According to SCAN+rVV10, ordered In<sub>0.5</sub>Ga<sub>0.5</sub>S<sub>0.75</sub>Te<sub>0.25</sub> (Cm, No. 8) has a volume of 26 A^3/atom.

At the DFT (PBEsol) level, SnHgS<sub>2</sub> (P3m1, No. 156) (remark: doubtful) shows a cell parameter along the c axis of 9.288 angstrom.